| compound | case | theory | remark | EA_ad [eV] | vertical photodetachment energy of the anion [eV] |
|---|---|---|---|---|---|
| gaseous ZrCpCl | name: chloro(cyclopentadienyl)zirconium | PBE0-D3(BJ)//ωB97X-D3(BJ) | not checked against measurements; a ground state's spin is unsure | 0.85 | 0.89 |
| gaseous SiH2ClBr | name: bromochlorosilane | CCSD(T)//ωB97X-D3(BJ) | not checked against measurements | 0.45 | 2.52 |